Computed values

HRhS2 (space group Pmn21), 2D slab, 1L nanosheet by HSE06+D3 => calculated band gap 1.72 eV
S (space group C2/c) by revM11 => calculated band gap 7.44 eV; vs lab value: S (Fddd): band gap 2.5 eV
Mo4Zr, (100)-oriented film, t_film ≈ 7 Å, surface ∥ parent {210}_cubic by HSE06 => calculated band gap 0.00 eV
AlCuCoTa (110) (space group F-43m), d_slab = 8.4 Å by optB86b-vdW => calculated band gap 0.00 eV